DFT results

[r²SCAN+D3(BJ)] 1T-MoSe2, fixed NbSe2 cell: average nearest-neighbor distance = 2.567 Å, mean Mo-site bond distance (CN = 6) = 2.567 Å
[PBEsol] Rb2ScRuO6 [Fm-3m], fixed K2ScRuO6 cell: average nearest-neighbor distance = 2.082 Å, mean Rb-site bond distance (CN = 12) = 2.803 Å
[r2SCAN] SrRu2Ga5 [Immm], +3% shear, axes [010] and [100]: average nearest-neighbor distance = 2.558 Å, shortest Sr–neighbor distance in the first coordination shell = 3.293 Å, d_max from Sr to its first coordination shell = 3.981 Å
[r2SCAN] LaWO4 [C2/c], +2% biaxial strain parallel to (010), zero out-of-plane strain: average nearest-neighbor distance = 2.001 Å, shortest O–neighbor distance in the first coordination shell = 1.863 Å, d_max from O to its first coordination shell = 2.274 Å
[r²SCAN+D3(BJ)] TaMo3S7Te [P3m1], +2.25% shear, axes [11-20] and [1-100]: average nearest-neighbor distance = 2.437 Å, shortest Mo–neighbor distance in the first coordination shell = 2.384 Å, d_max from Mo to its first coordination shell = 2.431 Å
[PBEsol] CaAuHg3 [I4mm], fixed CaAuZn3 cell: average nearest-neighbor distance = 2.620 Å, average first-shell bond length around the Hg site = 2.703 Å
[r2SCAN] Zr4AlN5 [R-3m], on the lattice of Zr4CrN5: average nearest-neighbor distance = 2.220 Å, mean Al-site bond distance (CN = 6) = 2.146 Å
[PBEsol] Al2GaPAs2 [Imm2], +2.25% shear, axes [100] and [001]: average nearest-neighbor distance = 2.392 Å, shortest Al–neighbor distance in the first coordination shell = 2.369 Å, d_max from Al to its first coordination shell = 2.459 Å
[PBEsol] Mn2Ga3 [P-3m1], -3.6% biaxial strain parallel to (0001), zero out-of-plane strain: average nearest-neighbor distance = 2.388 Å, shortest Ga–neighbor distance in the first coordination shell = 2.350 Å, d_max from Ga to its first coordination shell = 2.946 Å
[HSE06] YAlO2S [P4mm], -3.6% biaxial strain parallel to (001), zero out-of-plane strain: average nearest-neighbor distance = 1.999 Å, shortest Al–neighbor distance in the first coordination shell = 1.836 Å, d_max from Al to its first coordination shell = 1.836 Å
[r2SCAN] RbNbCl6 [C2/m], fixed RbVCl6 cell: average nearest-neighbor distance = 2.489 Å, mean Nb-site bond distance (CN = 6) = 2.359 Å
[r²SCAN+D3(BJ)] 6R-TaS2 [R3m], -2.4% uniaxial strain along [1-100], other dimensions held: average nearest-neighbor distance = 2.446 Å, shortest Ta–neighbor distance in the first coordination shell = 2.444 Å, d_max from Ta to its first coordination shell = 2.467 Å
[PBEsol] FeRh2Pt3 [Cm], fixed FeCo2Pt3 cell: average nearest-neighbor distance = 2.569 Å, mean Rh-site bond distance (CN = 12) = 2.652 Å
[r2SCAN] Y3PSb2 [P-3m1], +1.5% biaxial strain parallel to (0001), zero out-of-plane strain: average nearest-neighbor distance = 3.014 Å, shortest P–neighbor distance in the first coordination shell = 2.933 Å, d_max from P to its first coordination shell = 2.933 Å
[PBEsol] Zn6N [P-31m], on the lattice of Cr6N: average nearest-neighbor distance = 1.946 Å, average first-shell bond length around the Zn site = 1.946 Å
[HSE06] AuAlGeSe4 [I-4], fixed AuAlSiSe4 cell: average nearest-neighbor distance = 2.408 Å, mean Ge-site bond distance (CN = 4) = 2.371 Å